ordered Hf0.25Ti0.25Zr0.5O2 (space group P1, #1)
functional: LDA
ΔE_mix vs. P21 HfZrO4 and P21 TiZrO4: 2.732 meV atom⁻¹